When 4H-PbI2 (P63mc) is calculated with r2SCAN+rVV10, the formation energy from the elements is -0.7 eV/atom. In the lab, PbI2 (CdI2 type, P-3m1) shows a formation enthalpy of -41.85 kcal/mol, or -0.6049 eV/atom (298 K).
We ran HSE06 on BiBO3 (P21/c) and found that its formation energy from the elements is -1.9 eV/atom.
When LaIBr2 (Pmmn) is calculated with r2SCAN+rVV10, the formation energy from the elements is -2.1 eV/atom.
When ZnBaAsF (P4/nmm) is calculated with r²SCAN, the formation energy from the elements is -2.1 eV/atom.
We ran r2SCAN+D4 on BNH2 (Cmc21) and found that its formation energy from the elements is -0.7 eV/atom.
We ran r2SCAN+rVV10 on GaAg3I4 (Pm-3m) and found that its formation energy from the elements is -0.2 eV/atom.
We ran HSE06 on PdSiS3 (Pmma) and found that its formation energy from the elements is -0.7 eV/atom.
When Y2O3 (R-3c) is calculated with r²SCAN, the formation energy from the elements is -3.8 eV/atom. Measurements on Y2O3 (Ia-3) find a formation enthalpy of -1908.5 kJ/mol.
When InNaBr2 (Cmcm) is calculated with r2SCAN+rVV10, the formation energy from the elements is -1.2 eV/atom.
When Cs4GeBr3Cl3 (R3c) is calculated with r2SCAN+rVV10, the formation energy from the elements is -1.8 eV/atom.
When InScCs2Br6 (Fm-3m) is calculated with r2SCAN+rVV10, the formation energy from the elements is -1.8 eV/atom.
We ran r2SCAN+rVV10 on Heusler InAg2La and found that its formation energy from the elements is -0.4 eV/atom.
When AgBiSBr2 (Cmcm) is calculated with optB86b-vdW, the formation energy from the elements is -0.5 eV/atom.
We ran r²SCAN on CsHfF5 (Cmm2) and found that its formation energy from the elements is -3.8 eV/atom.
When Bi2PbO4 (I4/mmm) is calculated with r2SCAN+rVV10, the formation energy from the elements is -1.1 eV/atom.
When HI (P-4) is calculated with r2SCAN+rVV10, the formation energy from the elements is 0.0 eV/atom.
We ran r²SCAN on Mg2BaGe2 (I4/mmm) and found that its formation energy from the elements is -0.6 eV/atom.
We ran GGA-PBE on TlCa3F4 (P4/mmm) and found that its formation energy from the elements is -3.0 eV/atom.
When BeLi2C (P3m1) is calculated with r²SCAN, the formation energy from the elements is 0.2 eV/atom.
We ran rev-vdW-DF2 on AlIBr4 (C2/c) and found that its formation energy from the elements is -0.7 eV/atom.
We ran r²SCAN on Sr2SiS4 (P21) and found that its formation energy from the elements is -1.8 eV/atom.
We ran r2SCAN+rVV10 on K5Ti3O6F5 (P21) and found that its formation energy from the elements is -3.1 eV/atom.
We ran r²SCAN on Re2BaO8 (P-3m1) and found that its formation energy from the elements is -2.2 eV/atom.
We ran r2SCAN+rVV10 on SnLaNaSe4 (P21) and found that its formation energy from the elements is -1.3 eV/atom.
When K2Ge3O7 (P-421m) is calculated with r2SCAN+rVV10, the formation energy from the elements is -2.0 eV/atom.
We ran GGA-PBEsol on PdPt2Ga6 (P-3m1) and found that its formation energy from the elements is -0.5 eV/atom.
We ran r2SCAN+rVV10 on Al2NiZr5 (I4/mcm) and found that its formation energy from the elements is -0.3 eV/atom.
When Cu3Cs3P2 (R-3m) is calculated with r2SCAN+rVV10, the formation energy from the elements is -0.4 eV/atom.
We ran r2SCAN+rVV10 on SrPo (Fm-3m) and found that its formation energy from the elements is -1.8 eV/atom.
When InRbBr2 (P4/mmm) is calculated with r2SCAN+rVV10, the formation energy from the elements is -1.3 eV/atom.
When Hf3BN (R-3m) is calculated with r²SCAN, the formation energy from the elements is -1.1 eV/atom.
When HgBr2 (Pbcn) is calculated with r2SCAN+rVV10, the formation energy from the elements is -0.5 eV/atom. In the lab, HgBr2 (Cmc21) shows a formation enthalpy of -169.5 kJ/mol (single crystal, 298 K).